Simulation summary

Formula & Symmetry & Method & Remark & Enthalpy of formation [eV/atom] \\
\hline
Ge4S7Te & Pm & vdW-DF3-opt1 & - & -0.27 \\
SrN3Cl & P21/m & vdW-DF-cx & - & -1.30 \\
PbCd3S2Te2 & P3m1 & SCAN & doubtful: it includes the strain energy of another functional's geometry & -0.48 \\
HfTiCN & I41md & BLYP & doubtful: it includes the strain energy of another functional's geometry & -1.50 \\
SrCaNI & P-6m2 & PET-OMat-S (machine-learned potential) & - & -1.20 \\
Ca2MgS3 & P-3m1 & DFT-PBEsol & - & -1.95 \\
RhCu2Al & P4/mmm & DFT-HSE06 & doubtful: it includes the strain energy of another functional's geometry & -0.53 \\
Hg$_4$CdSeTe$_4$ & R3m & DFT-r2SCAN & - & -0.28 \\
AlCu$_2$Ir & F$\bar{4}$3m & DFT-PBEsol & - & -0.29 \\
In$_2$ScYN$_4$ & I$\bar{4}$m2 & WC & doubtful: it includes the strain energy of another functional's geometry & -1.07 \\
Ag$_2$ScSr & P4/mmm & DFT-PBEsol & - & -0.24 \\
Ga$_2$In$_2$P$_3$As & Cmm2 & DFT-PBEsol & - & -0.27 \\
Ga$_5$As$_4$Sb & Imm2 & r2SCAN+D3(BJ) & - & -0.38 \\
Ca$_2$NH & P$\bar{3}$m1 & DFT-PBEsol & - & -0.81 \\
CuIr$_2$Y$_2$ & Immm & PET-OMat-S (machine-learned potential) & - & -0.69 \\
MgBaSbH & P3m1 & DFT-r2SCAN & - & -0.91 \\